Simulation summary

PET-MAD-S 1.6 (machine-learned potential) run on Ba3MoS6 [C2/m] finished: volume = 28 Å³ per atom
HSE06+D3(BJ) run on H4NI [P4/nmm] finished: volume = 13 Å³ per atom
r2SCAN run on Ag8Pb [I4/mmm] finished: volume = 18 Å³ per atom
r2SCAN+rVV10 run on Ni3Zn3Ga2 [Pmmm] finished: volume = 12 Å³ per atom
EAM (force field) run on TaTiAl10 [R-3], -1% (11-20) biaxial strain finished: volume = 17 Å³ per atom
HSE06+D3 run on tetragonal CHN [I4mm], at 4 GPa finished: volume = 10 Å³ per atom
r2SCAN+rVV10 run on Ge8SiC7 [P3m1], at p = 2 GPa finished: volume = 13 Å³ per atom
r2SCAN+rVV10 run on SbBTe [R-3m] finished: volume = 21 Å³ per atom